Calculated properties

Calculations on Hf(NMe2)4 adsorbed on GaN(0001), with NH2 on three in four of the top Ga atoms and NH3 on the rest (molecularly adsorbed at 0.95 per nm²) with HSE06-D3//r2SCAN+rVV10 (remark: not checked against measurements; the slab has an unscreened polarization field) yield an adsorption energy (negative if bound) of -0.77 eV.